Calculated properties

N12-SX run on ZrSi₂O₆ (C2/c) finished: computed energy band gap = 7.1 eV
DFT (LDA) run on SrMg2F6 (P-31m), (11-20) surface, 5.2 Å film finished: computed energy band gap = 6.4 eV
SCAN run on PbTe₂ (001) (Pnnm), 11.8 Å film finished: computed energy band gap = 0.2 eV
DFT (LDA) run on Pb₂SBr₂ (Cmcm) finished: computed energy band gap = 1.5 eV
DFT (PBEsol) run on KSrBr₃ (110) (Cmcm), 12.6 Å film finished: computed energy band gap = 3.9 eV
hybrid DFT (HSE06) run on Ba₃Zn₂Ge₄, (110) film, about 8 Å thick (on the ordered crystal's own axes), with Cd for the outermost Zn finished: computed energy band gap = 0.0 eV
DFT (r2SCAN) run on Zr₂Ru₃PdSi₃ (110) (Amm2), 7.1 Å film finished: computed energy band gap = 0.0 eV
HISS run on Cd₄HgSTe₄ (11-20) (R3m), 6.8 Å film finished: computed energy band gap = 2.3 eV
hybrid DFT (HSE06) run on Sn2Ge3Se4Te (Cm), (010) surface, 8.2 Å film finished: computed energy band gap = 1.1 eV
r2SCAN+rVV10 run on InPd₄Sb₃ (Imm2) finished: computed energy band gap = 0.0 eV
hybrid DFT (HSE06) run on Zr₂Ti₂CrN₅ (110) (I4/mmm), 6.6 Å film finished: computed energy band gap = 0.0 eV
SOGGA run on LaZnSi (F222) finished: computed energy band gap = 0.0 eV
SOGGA run on Ti₃In₃Al₂, (10-10) film, about 13 Å thick (on the ordered crystal's own axes), with Ga for the outermost Al finished: computed energy band gap = 0.0 eV
mBJ run on BaLaO₂I (I4mm) finished: computed energy band gap = 4.6 eV
hybrid DFT (HSE06) run on Li₂RaGeSe₄ (I-42m) finished: computed energy band gap = 2.5 eV
HSEsol run on Fe2Co2PtNi (P-3m1), (10-10) surface, 3.5 Å film finished: computed energy band gap = 0.0 eV